Simulation summary

Zn₄Li₅ [P3̄m1]
functional: SCAN+rVV10
DOS within ~0.2 eV of EF: 0.325 states/eV per atom

Y₄AsS₃ [I4/mmm]
functional: GGA-PBEsol
remark: without LO-TO splitting
highest Γ-point phonon frequency: 290 cm⁻¹

Ba2LaTaSe6 [R-3]
functional: r²SCAN
ρ_calc: 5.748 g/cm^3
average nearest-neighbor distance ⟨dNN⟩: 2.749 Å
unit-cell parameter a: 7.733 Å
unit cell dimension c: 17.88 Å
mean distance between the Se site and its first-shell neighbors: 2.571 Å

As₃BN₄ [P4̄3m]
functional: SevenNet-0 (machine-learned potential)
remark: without LO-TO splitting
highest Γ-point phonon frequency: 861 cm⁻¹